amorphous SiO2 with 4.1 OH per nm², reaction O-[C2H6ClSi]* + MoCl5 → O-MoCl4* + [C2H6ClSi]Cl at a full inhibitor layer of dichlorodimethylsilane (bound by SiMe2Cl2 + H* → SiC2H6Cl* + HCl; 2.8 per nm²), less one molecule per cell,, 1.45 nm² cell, gas at 10 Pa | transition-state theory on rev-vdW-DF2//r2SCAN+rVV10 (remark: not checked against measurements; from a constrained structure, not a true saddle; one patch of a glass that a learned potential made; the slab has a lower form; the true top may be higher; with estimated vibrations) | log10 of the net turnover frequency in s⁻¹ at 250 °C, neglecting competing reactions: -7.7 | log10 of the net turnover frequency in s⁻¹ at 400 °C, neglecting competing reactions: -6.3 | log10 of the net turnover frequency in s⁻¹ at 550 °C, neglecting competing reactions: -5.3